Formula & Space group & Method & Mixing energy relative to MgSe and MgS in the I$\bar{4}$3m structure [meV atom⁻¹] \\
\hline
orthorhombic ordered MgSe$_{0.5}$S$_{0.5}$ & #42 & LDA & 1.869 \\